DFT results

intergranular oxygen diffusion along the Σ3(111)[1$\bar{1}$0] symmetrical tilt boundary in fcc copper by r2SCAN (remark: this method missed its lab check) => E$_{segr}$ vs the solute in its ground-state site in bulk Cu (<0 = bound) -0.09 eV